{"formula": "anatase (TiO2)", "case": "Si interstitial (Si_{i})", "xc": "DD-RSH-CAM", "no-phonon line energy for hole trapping by the defect in charge state +3 [eV]": 4.39, "classical barrier for nonradiative hole capture in charge state +3 [eV]": 1.91, "PL band maximum ħω_max for radiative capture of a VBM hole in charge state +3 [eV]": 3.12}
{"formula": "SrY2O4", "sg": "Cmcm", "case": "O self-interstitial (O_{i}), at the allowed chemical potentials that minimize its formation energy", "xc": "r²SCAN with HSE06 band edges", "E_f(q = +1, EF = E_VBM) [eV]": 0.87}
{"formula": "Ag2BeSnSe4", "sg": "I-4", "case": "Sb-on-Sn substitution (Sb_{Sn})", "xc": "HSE", "(+1/0) defect level above the top of the valence band [eV]": 0.90, "(+1/0) defect level below the bottom of the conduction band [eV]": 0.53, "(0/-1) defect level above the top of the valence band [eV]": 1.33, "(0/-1) defect level below the bottom of the conduction band [eV]": 0.10}
{"formula": "Ag3SbSe2S2", "sg": "C2", "xc": "r²SCAN+rVV10", "root-mean-square displacement of silver atoms along a at 298 K [Å]": 0.177, "rms displacement u_rms of Ag along [010] at T = 298 K [Å]": 0.184, "u_rms of Ag along c at 298 K [Å]": 0.163, "root-mean-square displacement of antimony atoms along a at 298 K [Å]": 0.115, "rms displacement u_rms of Sb along [010] at T = 298 K [Å]": 0.120, "u_rms of Sb along c at 298 K [Å]": 0.112}
{"formula": "diamond-cubic Ge", "sg": "Fd-3m", "case": "Ga on Ge's site next to In on Ge's site", "xc": "HSE", "binding energy of the complex (Fermi level at the valence band maximum, isolated defects minus complex) [eV]": -0.07, "binding energy of the complex (Fermi level in the middle of the gap, isolated defects minus complex) [eV]": -0.58, "binding energy of the complex (Fermi level at the conduction band minimum, isolated defects minus complex) [eV]": -0.59, "binding energy of the complex (neutral defects, isolated defects minus complex) [eV]": -0.07}
{"formula": "Y5Cu2In", "sg": "I4/mcm", "xc": "r²SCAN", "interstitial electron count per f.u.": 0.13}
{"formula": "Ni5SbAs", "sg": "P4/mmm", "xc": "r²SCAN", "shear elastic modulus [GPa]": 55.3, "modulus of elasticity [GPa]": 150, "universal elastic anisotropy index": 0.33}
{"formula": "Ba5Ru2O9Cl2", "sg": "P6_3/mmc", "xc": "r²SCAN", "Weiss constant θ [K]": -109}
{"formula": "anti-K2NiF4-type Ca4Sb2O", "xc": "HSE06+SOC", "intrinsic S at T = 600 K (DOS scattering model) [μV K⁻¹]": -729}
{"formula": "Ca2BiO2(AsO4)", "sg": "Cmc2_1", "case": "antisite Ca on the Bi sublattice (Ca_{Bi}), at the allowed chemical potentials that minimize its formation energy", "xc": "r²SCAN with HSE06 band edges", "E_f(q = 0, EF = E_VBM) [eV]": 0.97}
{"formula": "Y5Te2", "sg": "C2/c", "xc": "r²SCAN+rVV10", "maximum ρλ over the transport axes [×10⁻¹⁶ Ω m²]": 65.6}
{"formula": "MnCo3", "sg": "I4/mmm", "xc": "r²SCAN+SOC", "m_orb(Mn) for M ∥ c [μ_B]": 0.013, "Mn orbital magnetic moment (spin quantization axis along a) [μ_B]": 0.016}
{"formula": "Mg2Fe3Sb", "sg": "R-3m", "xc": "r²SCAN+SOC", "m_orb(Fe) for M ∥ c [μ_B]": 0.057, "Fe orbital magnetic moment (spin quantization axis along a) [μ_B]": 0.079}
{"formula": "polar orthorhombic ZrO2", "case": "Ru-on-Zr substitution (Ru_{Zr})", "xc": "r²SCAN with HSE06 band edges", "no-phonon line energy for hole trapping by the defect in charge state -1 [eV]": 2.90, "Franck–Condon shift for hole capture at charge -1 [eV]": 0.81, "average phonon energy for hole capture in charge state -1 [meV]": 64, "lower bound on the Huang–Rhys factor S for hole capture in charge state -1": 12.5, "classical barrier for nonradiative hole capture in charge state -1 [eV]": 1.36, "PL band maximum ħω_max for radiative capture of a VBM hole in charge state -1 [eV]": 2.10}
{"formula": "FeCo3Ga2", "sg": "P-3m1", "xc": "r²SCAN+SOC", "m_orb(Fe) for M ∥ c [μ_B]": 0.046, "Fe orbital magnetic moment (spin quantization axis along a) [μ_B]": 0.046}
{"formula": "MgMnFe2C", "sg": "P4/mmm", "xc": "r²SCAN+SOC", "magnetic anisotropy energy density [MJ/m³]": 0.23, "magnetocrystalline energy [meV per magnetic atom]": 0.029}
{"formula": "MoZr on amorphous SiO2", "xc": "r²SCAN", "remark": "a learned potential made the glass", "unrelaxed Wad [J m-2]": 2.133}
{"formula": "PtS-type PtO", "case": "holes", "xc": "HSE06+SOC", "thermopower S with 1e+18 carriers/cm³ at 900 K [μV K⁻¹]": 496, "thermopower S with 1e+19 carriers/cm³ at 900 K [μV K⁻¹]": 439, "thermopower S with 1e+20 carriers/cm³ at 900 K [μV K⁻¹]": 268, "thermopower S with 1e+21 carriers/cm³ at 900 K [μV K⁻¹]": 160}
{"formula": "BiInO3", "sg": "Pna2_1", "case": "antisite Bi on the In sublattice (Bi_{In})", "xc": "r²SCAN with HSE06 band edges", "remark": "further charges may be stable", "configuration-coordinate crossing-point barrier for electron capture by the +2 charge state [eV]": 0.61}
{"formula": "Sr6(BP4O16)(PO4)", "sg": "I-4c2", "case": "300 K", "xc": "r²SCAN", "heat-capacity-weighted mean anharmonic linewidth relative to frequency (%)": 5.8}
{"formula": "MgHgSi2As4", "sg": "I-4", "xc": "r²SCAN", "size of the Hg NMR quadrupolar coupling CQ [MHz]": 99.5, "highest-frequency Hg NQR line [MHz]": 49.8}
{"formula": "RuV3S6", "sg": "P-1", "xc": "r²SCAN", "Weiss constant θ [K]": -195}
{"formula": "Pt2TiIn", "sg": "Pmmn", "xc": "r²SCAN", "Pt-site Vzz [×10²¹ V/m²]": 1.32, "electric field gradient asymmetry η at the platinum nucleus": 0.21}
{"formula": "Sc2HfN2", "sg": "R-3m", "xc": "r²SCAN", "width of the hyperbolic region [eV]": 0.00, "mean imaginary dielectric constant ε₂ due to interband transitions at wavelengths of 800 to 2500 nm": 43}
{"formula": "CsKBiF6", "sg": "P-31c", "xc": "r²SCAN", "average volume per atom [A^3/atom]": 24.3}
{"formula": "La3AlO6", "sg": "Cmc2_1", "case": "Fe-on-Al substitution (Fe_{Al}), at the allowed chemical potentials that minimize its formation energy", "xc": "r²SCAN with HSE06 band edges", "remark": "further charges may be stable; Its formation energy is below zero at every Fermi level, so either the crystal takes up this defect in bulk, or a competing phase that would limit it isn't listed", "E_form (EF at midgap) [eV]": -0.19}
{"formula": "MnFeCo2P2", "sg": "Pmc2_1", "xc": "r²SCAN+SOC", "Mn orbital magnetic moment (spin quantization axis along a) [μ_B]": 0.019, "Fe orbital magnetic moment (spin quantization axis along a) [μ_B]": 0.012, "orbital magnetic moment of manganese with spins along the b axis [μ_B]": 0.016}
{"formula": "BaCaAuN", "sg": "Cmcm", "xc": "r²SCAN", "Au-site Vzz [×10²¹ V/m²]": 10.8, "electric field gradient asymmetry η at the gold nucleus": 0.73, "size of the Au NMR quadrupolar coupling CQ [MHz]": 143, "highest-frequency Au NQR line [MHz]": 77.4}
{"formula": "Sr2O(CN2)", "sg": "R-3m", "case": "Mn-on-Sr substitution (Mn_{Sr}), at the allowed chemical potentials that minimize its formation energy", "xc": "r²SCAN with HSE06 band edges", "E_form (EF at midgap) [eV]": 1.45}
{"formula": "LiVO2(TeO3)", "sg": "P2_12_12_1", "case": "Si-on-vanadium substitution (Si_{V}), at the allowed chemical potentials that minimize its formation energy", "xc": "r²SCAN with HSE06 band edges", "E_form (EF at midgap) [eV]": 1.62}
{"formula": "La2MgIr3As4", "sg": "P-4m2", "xc": "r²SCAN", "universal elastic anisotropy index": 0.09}
{"formula": "C4H18Cl3GdN6O8", "sg": "C2/c", "xc": "r²SCAN+SOC", "magnetic anisotropy energy density [MJ/m³]": 0.016, "magnetocrystalline energy [meV per magnetic atom]": 0.042}